Compound	System	Theory	Remark	Equilibrium charge state for E$_{F}$ = E$_{VBM}$ of 4H-SiC [e]	Equilibrium defect charge with E$_{F}$ aligned to the bottom of the conduction band of 4H-SiC [e]
O vacancy near the SiO$_{2}$/4H-SiC interface on the polar basal-plane faces	SiO$_{2}$/4H-SiC interface #2 (C-face, (000$\bar{1}$)), 1.7 Å on the amorphous SiO$_{2}$ side, bonded to 2 Si	TASK	one site in one model; shallow levels aren't counted	2	-1